Calculated properties

the ScSi(010) slab with one Sb atom substituted at the Si site 2.1 Å below its Sc-terminated surface (axes c < a < b) was studied in rev-vdW-DF2 (remark: this method missed its lab check on pure metals; reference state: run without spin, though it may be magnetic), where its E_segr from a like site at 5.4 Å depth to this site (negative if exothermic) equals -0.04 eV.
Within PBEsol on r2SCAN geometries, osmium on the platinum sublattice at the γus configuration for (111) slip by 1/6[112̄] in cubic Pt (Fm3̄m) (remark: not checked against measurements) is found to have an E_seg at the site nearest the fault plane, negative for binding of 0.015 eV and a ΔE_seg (most favorable site near the fault, negative = segregation favored) of -0.038 eV.
Within RPBE on r2SCAN geometries, V on Al's site at the antiphase boundary on (112) in NiAl (Pm-3m) (with a shift of 1/2[11-1]) (remark: not checked against measurements; the guest's magnetic state differs between sites) is found to have an E_seg at the site nearest the fault plane, negative for binding of -0.276 eV.
Within RPBE on r2SCAN geometries, Cr substituting for Al at the (110) antiphase boundary in cubic IrAl (Pm3̄m) (fault vector 1/2[11̄1], slid laterally off the ideal configuration) (remark: not checked against measurements) is found to have an E_seg at the site nearest the fault plane, negative for binding of 0.122 eV and a ΔE_seg (most favorable site near the fault, negative = segregation favored) of -0.065 eV.
Substitutional Se on the Si site at the (111) intrinsic stacking fault in cubic SiC (F4̄3m) (defect charge of 0) was studied in r2SCAN (VASP) (remark: not checked against measurements; the charge may not stay on the guest; a lower structure may be missing), where its E_seg at the site nearest the fault plane, negative for binding equals -0.056 eV and its change in the fault energy per 1% of sites (of the Si sites, estimated for a dilute random solution) equals 7.1 mJ/m².
Interstitial nitrogen at a coherent (111) twin boundary in cubic Ag (Fm3̄m) was studied in PBEsol on rescaled r2SCAN geometries (VASP) (remark: not checked against measurements), where its segregation energy at the lowest-energy site in the fault (negative = bound) equals -0.118 eV.
Within PBEsol on rescaled r2SCAN geometries (VASP), interstitial copper at a coherent (111) twin boundary in cubic BAs (F4̄3m) (rotational twin, charge state +1) (remark: not checked against measurements; uncertain by about 0.005 eV from the potential step across the fault) is found to have a minimum segregation energy over sites in the planar fault, for the side of the polar fault on which the defect has the lower energy, negative if bound to the fault of 0.007 eV and a dopant segregation energy at the most favorable site near the fault, taken from the side of the polar fault with the lower dopant energy, negative values meaning segregation is favored of -0.008 eV.
Interstitial C at the coherent twin boundary on (111) in Au (Fm-3m) was studied in PBEsol on rescaled r2SCAN geometries (VASP) (remark: not checked against measurements), where its segregation energy at the lowest-energy site in the fault (negative = bound) equals -0.094 eV.
Within BEEF-vdW on rescaled rev-vdW-DF2 geometries, Hf substituting for one N atom in the first atomic plane of the N-terminated (101̄1) surface of TaN in the ε phase (off-site relaxation of Hf) (remark: the same calculation in rev-vdW-DF2 missed its lab check on pure metals; reference state: metastable, as a structure with a displaced host atom lies over 1 eV lower) is found to have an E_segr from a like site at 4.8 Å depth to this site (negative if exothermic) of -7.69 eV.
Cu substituted for one N atom 2.1 Å below the TiN(100) surface was studied in r2SCAN+rVV10 on rescaled rev-vdW-DF2 geometries (remark: the same calculation in rev-vdW-DF2 missed its lab check on pure metals; reference state: run without spin, though it may be magnetic), where its E_segr from a like site at 4.3 Å depth to this site (negative if exothermic) equals -0.03 eV.
Be replacing Ti at the I2 fault, (0001) plane, in hexagonal Ti (P6₃/mmc) was studied in PBEsol on r2SCAN geometries (remark: not checked against measurements), where its E_seg at the site nearest the fault plane, negative for binding equals -0.097 eV and its ΔE_seg (most favorable site near the fault, negative = segregation favored) equals -0.098 eV.
Interstitial Na at the I2 stacking fault on (0001) in CdSe (P63mc) (charge +1) was studied in r2SCAN (VASP) (remark: not checked against measurements; uncertain by about 0.01 eV from the potential step across the fault), where its minimum segregation energy over sites in the planar fault, for the side of the polar fault on which the defect has the lower energy, negative if bound to the fault equals 0.264 eV and its dopant segregation energy at the most favorable site near the fault, taken from the side of the polar fault with the lower dopant energy, negative values meaning segregation is favored equals 0.005 eV.
Within RPBE on rescaled rev-vdW-DF2 geometries, Zr in place of one Si atom 0.6 Å below the Co/Si-terminated CoSi(100) surface (remark: the same calculation in rev-vdW-DF2 missed its lab check on pure metals) is found to have an E_segr from a like site at 4.4 Å depth to this site (negative if exothermic) of -1.04 eV.
Within PBEsol on r2SCAN geometries, substitutional Cr solute on the Ru site at a coherent (111) twin boundary in cubic Ru (Fm3̄m) (remark: not checked against measurements; the reference site may not be converged; this method finds another magnetic state) is found to have an E_seg at the site nearest the fault plane, negative for binding of -0.213 eV and a ΔE_seg at the r2SCAN-preferred site near the fault (not the lowest-energy site in the present method), negative if bound of -0.008 eV.
Ti substituting for one Co atom at a depth of 1.9 Å in Co/Si-terminated CoSi₂(110) (off-site relaxation of Ti) was studied in BEEF-vdW on rescaled rev-vdW-DF2 geometries (remark: the same calculation in rev-vdW-DF2 missed its lab check on pure metals; metastable, as the impurity lies lower away from the site; reference state: metastable, as the impurity lies lower away from the site), where its E_segr from a like site at 3.8 Å depth to this site (negative if exothermic) equals -0.52 eV.
Within r2SCAN meta-GGA, Mo replacing Zr at the metal-centered coherent twin boundary (cations on the twin plane), (111), in cubic ZrN (Fm3̄m) (remark: not checked against measurements; the reference site may not be converged) is found to have an E_seg at the site nearest the fault plane, negative for binding of 0.359 eV, a ΔE_seg (most favorable site near the fault, negative = segregation favored) of 0.027 eV and a change in fault energy per 1% of sites, estimated for a dilute random solid solution of 4.5 mJ/m².